Q: What does ωB97X-D3(BJ) give for the gas-phase protolysis Rh(EtCp)(chd) + HCOOH → Rh(HCOO)(chd) + EtCpH (EtCpH: 1-ethylcyclopentadiene, chd: 1,3-cyclohexadiene)?
A: The entropy of activation at 298 K and 1 bar (singlet pathway, from separated reactants) is -173.6 J/(mol K) and the ΔZPE‡ (singlet, relative to separated reactants) is -12.0 kJ/mol.

Q: What does ωB97X-D3(BJ) give for the vapor-phase ligand metathesis of SiH2(CH3)2 with AlH3 giving SiH3CH3 and AlH2(CH3)?
A: The entropy of activation at 298 K and 1 bar (singlet pathway, from separated reactants) is -149.2 J/(mol K) and the ΔZPE‡ (singlet, relative to separated reactants) is 13.1 kJ/mol.

Task: estimate the ωB97X-D3(BJ) result for the formation of Ga(CH2)(CH3)2 and HF from Ga(CH3)3 and a free F atom via gas-phase abstraction.
Answer: entropy of activation at 298 K with respect to the free reactants (doublet channel, 1 bar standard state) -126.4 J/(mol K) and ZPE contribution to ΔH‡ relative to the separated reactants on the doublet surface -8.9 kJ/mol

Task: estimate the ωB97X-D3(BJ) result for the gas-phase protolysis WH(NH2)Cp2 + NH3 → W(NH2)2Cp2 + H2.
Answer: entropy of activation at 298 K and 1 bar (singlet pathway, from separated reactants) -147.7 J/(mol K) and ΔZPE‡ (singlet, relative to separated reactants) -7.3 kJ/mol